compound, case, functional, remark, result
amorphous InGaO_x (In/Ga = 1/1), "O atom (bonded to 2 In and 2 Ga at 1.92 to 2.17 Å), defect-free, quenched sample 6", LAK on r2SCAN geometries, "such values missed their lab check; a learned potential made the glass; the sign means little, as η is near 1", ¹⁷O quadrupolar coupling constant C_Q -1.78 MHz
amorphous InZnO_x (In/Zn = 1/5), "O atom (bonded to 5 Zn; 2.71 Å from the defect) at an O vacancy (charge 0; the missing O was bonded to 2 In and 2 Zn; nearest metals In at 1.5 Å, Zn at 2.0 Å, In at 2.5 Å, Zn at 2.5 Å and Zn at 3.3 Å)", r2SCAN, such values missed their lab check; a learned potential made the glass; includes a lasting rearrangement of the glass, ¹⁷O quadrupolar coupling constant C_Q -2.09 MHz; electric field gradient asymmetry parameter 0.55
amorphous 1:3:6 indium-gallium-zinc oxide, "O atom (bonded to 2 Ga and 1 Zn; 3.31 Å from the defect) at an O vacancy (charge 0; the missing O was bonded to 1 Ga and 3 Zn; nearest metals Zn at 1.5 Å, Ga at 2.2 Å, Zn at 2.4 Å, Zn at 2.6 Å and Ga at 3.1 Å)", HSE06 on r2SCAN geometries, such values missed their lab check; a learned potential made the glass; it may ionize in a larger cell, ¹⁷O quadrupolar coupling constant C_Q 3.07 MHz
amorphous 1:4:1 indium-gallium-zinc oxide, "O atom (bonded to 2 Ga; 2.99 Å from the defect) at an O vacancy (charge +2; the missing O was bonded to 2 Ga and 1 Zn; nearest metals Ga at 2.1 Å, Ga at 2.4 Å, Ga at 2.8 Å, Ga at 3.0 Å and Zn at 3.2 Å)", r2SCAN, "such values missed their lab check; a learned potential made the glass; the sign means little, as η is near 1", ¹⁷O quadrupolar coupling constant C_Q 4.79 MHz; electric field gradient asymmetry parameter 0.96
amorphous Ga-Zn oxide (Ga:Zn = 5:1), "O atom (bonded to 2 Ga and 1 Zn; 3.04 Å from the defect) at an O vacancy with one H 2.9 Å away (charge -1; as H on metal; the missing O was bonded to 3 Ga; the metals nearest to the vacant site are Ga at 1.6 Å, Ga at 1.6 Å, Ga at 2.1 Å, Ga at 3.4 Å and Ga at 3.4 Å)", LAK on r2SCAN geometries, such values missed their lab check; a learned potential made the glass; metals trap two of the electrons, ¹⁷O quadrupolar coupling constant C_Q 3.97 MHz
amorphous InGaO_x (In/Ga = 2/1), "O atom (bonded to 3 In and 1 Ga; 3.09 Å from the defect) at an O vacancy (charge 0; the missing O was bonded to 2 In and 1 Ga; nearest metals In at 1.6 Å, Ga at 1.7 Å, In at 2.6 Å, In at 3.3 Å and In at 3.6 Å)", r2SCAN, "such values missed their lab check; a learned potential made the glass; the sign means little, as η is near 1", ¹⁷O quadrupolar coupling constant C_Q 2.21 MHz; electric field gradient asymmetry parameter 0.98
amorphous InGaO_x (In/Ga = 1/2), "O atom (bonded to 3 Ga; 3.14 Å from the defect) at an O vacancy holding two H (charge +2; as one H on metal and a hydroxyl; the missing O was bonded to 2 In and 1 Ga; nearest metals Ga at 1.9 Å, In at 2.3 Å, In at 2.4 Å, In at 3.4 Å and Ga at 3.5 Å)", HSE06 on r2SCAN geometries, such values missed their lab check; a learned potential made the glass; includes a lasting rearrangement of the glass, ¹⁷O quadrupolar coupling constant C_Q 5.61 MHz
amorphous 1:1:2 indium-gallium-zinc oxide, "O atom (bonded to 1 In, 1 Ga and 2 Zn; 3.19 Å from the defect) at an O vacancy holding one H (charge -1; as H on metal; the missing O was bonded to 2 Ga and 1 Zn; nearest metals Ga at 1.5 Å, Ga at 1.7 Å, Zn at 2.1 Å, Zn at 3.2 Å and Zn at 3.4 Å)", LAK on r2SCAN geometries, "such values missed their lab check; a learned potential made the glass; metals trap two of the electrons, and in HSE06 such forms are almost never as stable as charge +1", ¹⁷O quadrupolar coupling constant C_Q 2.46 MHz